{"compound": "bare monoclinic HfO2(001)", "system": "ordered monolayer of the thiol C6HF5S (R-SH → RS* + H*, R = pentafluorophenyl, H* on a surface anion), 3.79 molecules per nm², 2 per cell", "method": "rev-vdW-DF2", "remark": "this kind of calculation missed its lab check; such changes were mostly too negative; the surface may rebuild to a lower form", "change in work function on coating (the step in the vacuum level, with no band bending) [eV]": 0.51}
{"compound": "sapphire (aluminium oxide)", "system": "Ca-N pair (Ca(Al)–N(O)), global-minimum configuration found for each charge state", "method": "HSE", "remark": "the supercell may bias an open shell's anisotropy; its two charges lie on unlike sites or axes; not checked against measurements", "transition level above the valence band top at a hydrostatic volume change of -1.5% (0/-1) [eV]": 2.304, "transition level above the valence band top at a hydrostatic volume change of +1.5% (0/-1) [eV]": 2.285, "transition level above the valence band top at -2% biaxial strain in the (001) plane (0/-1) [eV]": 2.429, "transition level above the valence band top at +2% biaxial strain in the (001) plane (0/-1) [eV]": 1.977, "transition level above the valence band top at -1% strain under uniaxial stress along [100] in the most favourable orientation (0/-1) [eV]": 2.362, "transition level above the valence band top at +1% strain under uniaxial stress along [100] in the most favourable orientation (0/-1) [eV]": 2.305}
{"compound": "borosilicate glass with four B for every 15 Si, containing one interstitial Rh atom", "system": "average of the lowest-energy sites of the cells", "method": "r²SCAN+rVV10 on r²SCAN geometries", "remark": "not checked against measurements; the glass is a bond-switching model; inside a band", "transition level above valence band (+3/+2) [eV]": -1.34}
{"compound": "otherwise adsorbate-free InAs(110) surface", "system": "reaction AsH2C(CH3)3(g) + CH3* → AsHC(CH3)3* + CH4(g) (exchange with a surface group; the molecule's H atom bonds to the surface group's C atom, and the rest of the molecule stays on the surface) at a surface In atom, As-H at a neighbouring site, 1.57 nm² periodic surface cell", "method": "ωB97M-V//r²SCAN+rVV10", "remark": "not checked against measurements", "activation barrier (from the adsorbed state) [eV]": 1.34, "transition-state energy (relative to the separated reactants) [eV]": 0.25, "reverse barrier (from the adsorbed products) [eV]": 1.65}
{"compound": "interstitial H in amorphous In2O3 (in cells of 150 atoms)", "system": "number of atoms: 150, sample index: 6", "method": "r²SCAN", "remark": "a learned potential made the glass; not checked against measurements; the RPA puts such levels lower in energy; the trap may ionise in a larger cell", "transition level below conduction band (+1/-1, between each charge's most stable site) [eV]": -1.07}
{"compound": "amorphous InGaZnO_x (In/Ga/Zn molar ratio 3/2/1)", "system": "Ga atom (neighbours O at 1.85, 1.91, 1.99, 2.00 and 2.02 Å; nearest metal In at 3.04 Å; 2.62 Å from the defect) at interstitial H (charge +1; as a hydroxyl; nearest metals In at 2.6 Å, In at 2.6 Å, Ga at 2.6 Å, Ga at 2.7 Å and In at 3.0 Å)", "method": "HSE06 ΔSCF on r²SCAN geometries", "remark": "not checked against measurements; a learned potential made the glass; without the cell's charged background, about 0.2 eV higher per unit of positive charge", "core-level Ga 2p binding-energy shift (relative to its element's mean in the defect-free film) [eV]": 0.01}
{"compound": "CuAu-ordered GaAlAs₂", "system": "Re on the Al site (Re(Al)), ordered alloy", "method": "r²SCAN with HSE06 band edges", "remark": "spin-orbit coupling matters here, and is left out; less sure for a partly filled d or f shell", "transition level above valence band (+1/0) [eV]": 0.59, "transition level below conduction band (+1/0) [eV]": 1.26}
{"compound": "layered hexagonal (held flat) AlN with As on 4.17% of the anion sites", "system": "stress-free, Al48N46As2 cell", "method": "DFT-LDA", "remark": "not checked against measurements", "energy relative to the wurtzite phase [meV per formula unit]": 249.9}
{"compound": "free-standing 4-cation-layer (0001) slab of hexagonal P-3m1 La₂O₃", "system": "Miller indices referred to a 3.9 × 3.9 × 6.1 Å cell, 2×2 surface cell, 3 NH₃ adsorbed per 53 Å² cell on each surface", "method": "r²SCAN+rVV10", "remark": "not checked against measurements; the lowest empty level may be a vacuum state; sensitive to the arrangement of H; the k-mesh can miss a band edge", "electron affinity (mean of both faces) [eV]": 0.52, "computed band gap (counting any surface states) [eV]": 3.48}
{"compound": "SiO₂ α-quartz (0001) with 9.7 geminal Si–OH per nm², following replacement of 9.7 OH per nm² with F", "system": "one impact of a neutral 50 eV Ar atom, incident at 0° to the surface normal, trajectory 1.19 Å from F (height 1.3 Å above the top) and 1.39 Å from a top-level Si, 0 K slab, depth zero at the host's highest atom and increasing inward", "method": "r²SCAN molecular dynamics", "remark": "one trajectory, not a mean", "kinetic energy of the projectile (at 28.3 fs) [eV]": 29.60, "kinetic energy of the projectile (at 34.3 fs) [eV]": 17.03, "kinetic energy of the projectile (at 39 fs) [eV]": 6.97, "kinetic energy of the projectile (at 81.8 fs) [eV]": 0.14, "kinetic energy of the projectile (at 204.6 fs) [eV]": 0.21, "kinetic energy of the projectile (at 322.2 fs) [eV]": 1.80}
{"compound": "O-site vacancy near the SiO₂ (nitrided)/SiC (4H, polar faces) interface", "system": "0.4 Å into the amorphous SiO2 from interface 1, the Si face, (0001), of 4H-SiC against nitrided SiO2, total charge 0, reaction: Si-Si + HF → Si-F + H-Si", "method": "r²SCAN + harmonic transition-state theory", "remark": "one path at one site in one model; may include a change elsewhere in the stack; only H's modes are counted; no tunnelling; not checked against measurements", "kinetic isotope effect on the forward rate, hydrogen over deuterium (at 125 °C)": 4.2, "kinetic isotope effect on the forward rate, hydrogen over deuterium (at 400 °C)": 2.5, "kinetic isotope effect on the reverse rate, hydrogen over deuterium (at 125 °C)": 2.5, "kinetic isotope effect on the reverse rate, hydrogen over deuterium (at 400 °C)": 1.9}
{"compound": "a-In-Zn-O (cation ratio In:Zn = 1:2)", "system": "O atom (bonded to 2 In and 2 Zn; 3.95 Å from the defect) at an O vacancy (charge +2; the missing O was bonded to 1 In and 3 Zn; nearest metals Zn at 1.6 Å, Zn at 2.2 Å, Zn at 2.2 Å, In at 3.2 Å and In at 3.3 Å)", "method": "HSE06 on r²SCAN geometries", "remark": "such values missed their lab check; a learned potential made the glass; includes a lasting rearrangement of the glass", "quadrupole coupling C_Q of ¹⁷O [MHz]": -1.79}